Simulation summary

restructured surface of fluorine-containing amorphous Al2O3 following exchange of 2.7 oxygen atoms per nm² for 2 F apiece, surface area of 1.11 nm² per cell; r2SCAN+rVV10 (remark: from a provisional projection; one patch of a glass that a learned potential made); average F–Al ICOHP of added F bonded to 2 Al: -4.99 eV; avg. F-Al bond order from ICOBI, added F on 2 Al: 0.37
AlN(10-10), with one F on each top Al and one H on each top N, after adsorbing 4.3 HF per nm², surface area of 0.93 nm² per cell; r2SCAN+rVV10 (remark: a rebuilt layer, which a real surface needn't reach; from a provisional projection); average F–Al ICOHP of added F bonded to 1 Al: -7.09 eV; avg. F-Al bond order from ICOBI, added F on 1 Al: 0.58